Calculated properties

We ran an optimally tuned hybrid (PBE-based) on HgCsBO$_3$ [P2$_1$3] and found that its tuned short-range Hartree–Fock exchange fraction is 26.6 % and its spread of the Wannier function used for tuning is 0.93 Å².
We ran HSE06 with spin-orbit coupling on beta-InSe and found that its difference between the direct and fundamental band gaps (HSE06+SOC) is 0.00 eV and its E$_g$(HSE06) − E$_g$(HSE06+SOC) is 0.03 eV.
When Ruddlesden–Popper Zr$_2$Sr$_3$O$_7$ [Cmc2$_1$] (gap: G0W0) is calculated with the Bethe-Salpeter equation (on r2SCAN's bands), the BSE binding energy of the lowest singlet exciton is 0.649 eV, the energy separation from S$_1$ to the first bright excitonic state is 99 meV, the E(first non-dark singlet) − E(S$_1$) is 14 meV and the energy of the lowest singlet exciton relative to the lowest triplet is 24.3 meV.
We ran r2SCAN+rVV10 on ordered TlI$_{0.5}$Cl$_{0.5}$ [Fm-3m] and found that its frequency of the softest optical mode at the Brillouin-zone center is 39 cm^-1, its highest optical phonon frequency for q → 0 including the nonanalytic term is 126 cm^-1 and its average frequency of the IR-active modes is 39 cm^-1.
When ZrHfS [P-3m1] is calculated with DFT (r2SCAN), the cell volume per atom is 19.9 Å^3/atom.
When PbGa2S4 [Cccm] (temperature: 300) is calculated with Boltzmann equation in r2SCAN, the lattice thermal conductivity (κ$_{xx}$ + κ$_{yy}$ + κ$_{zz}$)/3 at 300 K (r2SCAN, BTE) is 1.01 W/m·K.
We ran DFT (r2SCAN) on SnPt$_2$Rb$_2$ [P-3m1] and found that its cell volume per atom is 40.3 Å^3/atom.
When Hg$_5$As$_2$I$_4$ [Cc] is calculated with r2SCAN+rVV10, the hole effective mass in the heaviest direction is 7.02 m_0, the splitting between the top two valence bands at the VBM is 0.09 eV, the minimum energy separation to the next conduction band for states near the CBM is 1.31 eV, the minimum VB1–VB2 splitting over states near the VBM is 0.00 eV, the abs(E$_c$↑ − E$_c$↓) is 0.00 eV and the magnitude of the exchange splitting of the valence band edge is 0.00 eV.
When ZnCl$_2$ [P3$_1$21] is calculated with hybrid DFT (HSE06), the calculated minimum direct band gap is 5.55 eV.
When BiF3 [P63/mmc] is calculated with DFT (r2SCAN), the theoretical density is 8.57 g/cm³, the E$_{compound}$ − E$_{competing}$ phases is 40 meV/atom and the atomization energy per atom is 3.80 eV/atom. As measured, BiF3 (phase not stated) has a density of 8.3 g/cm³ and a cohesive energy of 3.47 eV per atom (heats of formation).
We ran r2SCAN+rVV10 on Pb$_2$PoTe [R-3m] (remark: without LO-TO splitting) and found that its highest-frequency Γ mode without LO–TO splitting is 96 cm^-1.
When ordered Hg$_{0.5}$Zn$_{0.5}$Se [I-42d] is calculated with r2SCAN+rVV10, the cell volume per atom is 25.4 Å^3/atom.
When B2 CoAl [Pm-3m] is calculated with DFT (r2SCAN), the theoretical density is 6.27 g/cm³, the E$_{compound}$ − E$_{competing}$ phases is -99 meV/atom, the atomization energy per atom is 4.70 eV/atom and the density of states at the Fermi energy is 0.18 per eV per atom. When it is measured, the density is 6.04 g/cm³.
When AlPt$_3$NaGe [Imm2] is calculated with DFT (r2SCAN), the E$_{form}$ is -0.70 eV/atom.
When BaPt [P63/mmc] is calculated with DFT (r2SCAN), the theoretical density is 9.05 g/cm³, the E$_{compound}$ − E$_{competing}$ phases is -43 meV/atom, the atomization energy per atom is 4.75 eV/atom and the density of states at the Fermi energy is 0.25 per eV per atom.
We ran r2SCAN, from the optical spectrum on ordered MgIn$_{0.5}$Ga$_{0.5}$ [Pmmm] and found that its intraband plasma energy ħω_p is 8.63 eV.
When cubic perovskite BaNbO3 [Pm-3m] is calculated with r2SCAN+rVV10, from the optical spectrum, the intraband plasma energy ħω_p is 4.71 eV.
We ran r2SCAN+rVV10 with independent particles and HSE06's gap, where absorption reaches 1 per μm on Cu2ZrBr6 [Cm] (remark: by direct transitions alone, 0.09 eV above the indirect gap) and found that its photon energy at α = 1 × 10⁴ cm⁻¹ is 3.07 eV.
When Na$_2$Rb$_6$Sb$_2$S$_9$ [P-3m1] is calculated with DD-r2SCANH with spin-orbit coupling, the excess of the smallest direct bandgap over the fundamental bandgap at the DD-r2SCANH level is 0.00 eV.
We ran DFT (r2SCAN) on YTlO$_2$ [R-3m] and found that its net magnetization is 0.00 μB/atom.
We ran DFT (r2SCAN) on LaSrSi$_3$ [Cmcm] and found that its E$_{form}$ is -0.57 eV/atom.
When Hf$_2$BaGeS$_6$ [Pmc2$_1$] is calculated with DFT (r2SCAN), the static ε$_r$ is 17.2.
We ran r2SCAN+rVV10 on BaCaSn [Pnma] and found that its net magnetization is 0.00 μB/atom.
We ran DFT (r2SCAN) on Ra$_2$GeO$_4$ [Pnma] and found that its cell volume per atom is 18.1 Å^3/atom.